Calculated properties

With rVV10, we obtain for a neutral U vacancy defect in U2Ir2Sn (space group P4/mbm) (30-atom supercell) a density of states within about 0.4 eV of the Fermi level of 1.865 states/eV per atom, a spin polarisation near the Fermi level of 33.58 %, a net spin moment of the cell of 7.718 μB and a largest spin moment on one atom of 0.961 μB.
Calculations on a neutral Ge vacancy (next to 2 Si and 2 Sn) in Sn5Ge2Si5 (space group P1) (24-atom cell, from the pure elements) with PET-OMAD-S (machine-learned potential) yield a defect formation energy of 1.66 eV.